Calculated properties

O6PdSb2Sr [R3], on the lattice of SrPdBi2O6; HSE06 (remark: doubtful); hole mass (harmonic mean over directions) 8.447 m_e
Ag2As2CuFr3 [C2/m]; r2SCAN; hole mass (harmonic mean over directions) 0.932 m_e
NbO4Rb3 [I-42m], +3% biaxial strain in the (100) plane; r2SCAN (remark: doubtful); hole mass (harmonic mean over directions) 3.970 m_e
As6Ga7P [R3m], on the lattice of Al7PAs6; PBEsol; hole mass (harmonic mean over directions) 0.081 m_e
OP2S2 [C2/m]; LDA; hole mass (harmonic mean over directions) 0.877 m_e
Al5InP2As4 [P3m1]; SCAN; hole mass (harmonic mean over directions) 0.300 m_e
orthorhombic AlKO2, +1.6% biaxial strain in the (001) plane, other dimensions held; HLE16 (remark: doubtful); hole mass (harmonic mean over directions) 4.322 m_e
C2H6Hg [P21/c], at 1 GPa; rVV10 (remark: doubtful); hole mass (harmonic mean over directions) 1.757 m_e
AgF6Na2Tl [R3]; LDA (remark: doubtful); hole mass (harmonic mean over directions) 6.121 m_e
FeSbTe [P21/c], +0.75% uniaxial strain along [100]; r2SCAN; hole mass (harmonic mean over directions) 0.707 m_e; energy relative to the unstrained cell 0.732 meV/atom; uniaxial stress, positive in tension 1.526 GPa
B3Ba2N6NaSr2 [Fmmm], on the lattice of NaSr2Pb2B3N6; LMBJ (remark: doubtful); hole mass (harmonic mean over directions) 0.812 m_e
Rb2AsSiH [P21/m]; r2SCAN; hole mass (harmonic mean over directions) 0.561 m_e; shear modulus (Hill average) 7.96 GPa; Young's modulus (Hill average) 21.43 GPa; Poisson's ratio (Hill average) 0.346; longitudinal speed of sound in a polycrystal 3.204 km/s
ZnAlPSe [R3m]; r2SCAN+SOC; hole mass (harmonic mean over directions) 0.334 m_e
4H-CGe, -4.5% uniaxial strain along [0001], other dimensions held; LMBJ; hole mass (harmonic mean over directions) 0.427 m_e
Ba2BiO6Sc [R-3], on the lattice of Pb2ScBiO6; HSE06 (remark: doubtful); hole mass (harmonic mean over directions) 1.230 m_e
tetragonal SrHfO3 [I4/mcm], +1.5% uniaxial strain along [110], other dimensions held; GLLB-SC (remark: doubtful); hole mass (harmonic mean over directions) 2.580 m_e